DFT results

A Ti-for-Si substitution adjacent to a P-for-Si substitution in 4H-SiC (4H polytype, charge 0, spin 1/2, on the quasi-cubic site of Si and the quasi-cubic site of Si, about C1 symmetry, nucleus: Si with 4 C at 1.85 to 1.91 Å, 3.17 Å from the atom with the most spin) was studied in PBEsol on HSE06 geometries (remark: the isotropic part lacks core polarization), where its isotropic ²⁹Si hyperfine coupling a equals -20.4 MHz and its axial ²⁹Si hyperfine coupling b (A∥ = a + 2b) equals -1.00 MHz.
Interstitial Cu adjacent to a substitutional Ge impurity in diamond cubic Si (charge 0, spin 1/2, about C2v symmetry, nucleus: Si with 4 Si at 2.35 Å, 4.77 Å from the atom with the most spin, mean of 2 alike) was studied in r2SCAN on HSE06 geometries (remark: probably depends on the cell's size; the isotropic part lacks core polarization), where its isotropic ²⁹Si hyperfine coupling a equals -68.4 MHz and its axial ²⁹Si hyperfine coupling b (A∥ = a + 2b) equals -2.42 MHz.